Calculated properties

PBE0-D3(BJ) gives the gas-phase reaction AlEt3(C2H4) → AlEt3 + C2H4 (remark: a ligand is only loosely held) a min. d(Al-C) to the dissociating ligand, reactant structure of 2.602 Å, a longest Al-C bond length to the leaving ligand in the reactant of 2.609 Å, a summed Wiberg-Mayer bond order to the departing ligand of 0.27, a Σq_Bader over the atoms of the leaving ligand, reactant state of 0.00 e and a bond snapping energy (electronic, unrelaxed fragments) of 59 kJ mol⁻¹.